GaHg$_{3}$AsTeF$_{4}$ (space group P3m1) by r2SCAN+rVV10 → crystallographic density D$_{x}$ 7.48 g/cm^3, E$_{coh}$ 2.90 eV per atom
TiAlLaSrO$_{6}$ (space group Pmmm), (101) slab by r2SCAN meta-GGA → surface formation energy 1.59 J/m^2
Sc$_{3}$TaFe$_{8}$ intermetallic (space group P$\bar{4}$m2), (100) slab by r2SCAN meta-GGA → surface formation energy 2.33 J/m^2
beryllium scandium aluminum oxide Be$_{2}$Sc$_{2}$Al$_{4}$O$_{11}$ (space group C2/c) by r2SCAN meta-GGA → bulk modulus B 214 GPa